{"compound": "Hf2O6Ti", "space_group": "P4_2/mnm, No. 136", "method": "r2SCAN+rVV10", "magnetic moment per atom [μ_B/atom]": 0.00}
{"compound": "Sc5SbSe5", "space_group": "Cm", "method": "r²SCAN", "magnetic moment per atom [μ_B/atom]": 0.00}